compound	space group	case	functional	remark	result
CF2 adsorbed on a free sheet of graphene	-	coverage 0.77 per nm², intact	r2SCAN+rVV10	not checked against measurements	adsorption energy (negative if bound) -0.21 eV
disordered RuO2 on Ru(0001) with an OH density of 3.8 nm⁻² (ruthenium native-oxide model)	-	reaction O-H* + SiMe3(NMe2) → O-SiMe3* + HNMe2 (SiMe3(NMe2) = (dimethylamino)trimethylsilane), lateral cell area: 1.57 nm²	optB88-vdW//r2SCAN+rVV10	r2SCAN+rVV10 missed its lab check on barriers; a structure isn't fully relaxed; includes a change of the surface's moments; includes a rearrangement of the surface; its electronic state is in doubt; one patch of a glass that a learned potential made; other bonds change too	activation barrier (from the adsorbed state) 0.86 eV
interstitial H near the interface of HfO2/SiO2 on Si0.5Ge0.5(001) strained to Si	-	0.3 Å into the Si0.5Ge0.5 from interface 1, the upper (001) face of Si0.5Ge0.5 against SiO2, bonded to 1 Ge + 1 Si at charge +1, bonded to 1 Si at charge -1	r²SCAN	one site in one model; shallow levels aren't counted	stable charge with the Fermi level at the VBM of Si0.5Ge0.5 1 e; stable charge with the Fermi level at the CBM of Si0.5Ge0.5 -1 e
the reaction RuO(Me-amd)* → RuO* + Me-amd* on Ru(10-15)	-	Me-amd: N,N'-dimethylacetamidinate	rev-vdW-DF2	this method missed its lab check; the barrier may be too low, as DFT didn't follow the whole path	activation barrier from the adsorbed reactant 0.77 eV
free-standing HfO2 slab (parent phase: polar orthorhombic Pca21, orientation: (001), cation layers: 2)	-	polar direction c, 26 Å² surface cell with 1 H⁺ attached to the negative face and 1 OH⁻ to the positive face	r2SCAN+rVV10	not checked against measurements	spacing between cation layers 1 and 2 (counted from the polarization's positive face) 2.363 Å
gas-phase dissociation MeCHO → CH3CO + H	-	parent molecule: acetaldehyde	PBE0-D3(BJ)//ωB97X-D3(BJ)	not checked against measurements	bond dissociation energy at 0 K 3.65 eV
NTa	P-6m2	WC structure, under uniaxial compressive stress along [10-10]	r²SCAN	-	transverse strain (perpendicular to the load and to [-12-10], at 12% compressive strain) 1.4 %; transverse strain (perpendicular to the load and to [-12-10], at 14% compressive strain) 1.5 %; transverse strain (perpendicular to the load and to [-12-10], at 16% compressive strain) 1.4 %; transverse strain (perpendicular to the load and to [-12-10], at 16.6% compressive strain) 1.3 %; transverse strain (perpendicular to the load and to [-12-10], at 18% compressive strain) 0.6 %; transverse strain (perpendicular to the load and to [-12-10], at 20% compressive strain) -4.7 %
the gas-phase reaction Rh(acac)(cod) → Rh(acac) + cod	-	acac: acetylacetonate, cod: 1,5-cyclooctadiene	a collision-limit estimate on PBE0-D3(BJ) with Lindemann falloff	not checked against measurements; a ground state's spin is unsure	log10 of an upper bound on the rate constant in s⁻¹ (300 °C, in 100 Pa of N2) -12.8
Si2Ta	P6222	Co diffusion via vacancies, occupying the Ta lattice site, associated with a missing Ta atom	r²SCAN	not checked against measurements; an upper bound; a lower path may be missing; activation energies built on it missed their lab check	migration barrier (along [001]) 5.35 eV; upper bound on the migration barrier (in all three dimensions) 5.63 eV; top of the highest hop in which the guest moves (above the lowest guest-vacancy pair) 2.94 eV
the reaction WO2Cl2* + AlH3* → AlH3Cl* + WO2Cl* on W(110)	-	-	harmonic transition-state theory on optB88-vdW//rev-vdW-DF2	the same calculation in rev-vdW-DF2 missed its lab check on barriers; a pose with a barely broken bond is lower	log10 of the forward rate constant in s⁻¹ (200 °C, per site at unit coverages) 0.6; log10 of the forward rate constant in s⁻¹ (300 °C, per site at unit coverages) 2.6; log10 of the forward rate constant in s⁻¹ (400 °C, per site at unit coverages) 4.1
InGaZnO4 (amorphous)	-	O atom (bonded to 1 In, 2 Ga and 1 Zn; 3.08 Å from the defect) at an O vacancy holding one H (charge +1; as H on metal; the missing O was bonded to 2 Ga and 1 Zn; nearest metals Ga at 1.8 Å, Zn at 1.8 Å, Ga at 2.9 Å, Zn at 3.8 Å and Ga at 3.9 Å)	HSE06 on r2SCAN geometries	such values missed their lab check; a learned potential made the glass	quadrupole coupling C_Q of ¹⁷O 3.54 MHz
the gas-phase reaction WOF4(PH3) → WOF4 + PH3	-	-	r2SCAN-D4//PBE0-D3(BJ)	this method missed its lab check	bond dissociation enthalpy at 298 K 42.5 kJ/mol
amorphous In-Ga-Zn oxide (In:Ga:Zn = 1:2:1)	-	O atom (of a hydroxyl; neighbours Ga at 1.86 Å (which has 5 O), In at 2.14 Å (6 O), In at 2.61 Å (4 O); H at 1.006 Å; 1.01 Å from the defect) at interstitial H (charge -1; as a hydroxyl; nearest metals Ga at 2.3 Å, In at 2.4 Å, Ga at 2.6 Å, Zn at 2.6 Å and In at 2.6 Å)	r2SCAN ΔSCF	a learned potential made the glass; metals trap two of the electrons, and in HSE06 such forms are almost never as stable as charge +1; includes a lasting rearrangement of the glass; without the cell's charged background, about 0.2 eV higher per unit of positive charge	core-level O 1s binding-energy shift (relative to its element's mean in the defect-free film) 0.98 eV
the gas-phase dissociative ionization e⁻ + disilazane → NSi2H6⁺ (rearranged) + H + 2 e⁻	-	-	PBE0-D3(BJ)//ωB97X-D3(BJ)	not checked against measurements	thermochemical threshold energy at 0 K 10.37 eV
silicon interstitial in amorphous Ta4N5	-	initial guess: largest voids, structure relaxed, mean across sites	RPBE on r2SCAN geometries	not checked against measurements; a learned potential made the glass; the glass settled further at some sites	solution energy (against bulk Si) 0.63 eV
Pt + Au system (two neutral atoms in free space)	-	most stable electronic state found within the spin-unrestricted approach	scalar-relativistic Hartree-Fock	unlike r2SCAN's	net number of unpaired spins (1.2 Å apart) 5; net number of unpaired spins (1.3 Å apart) 5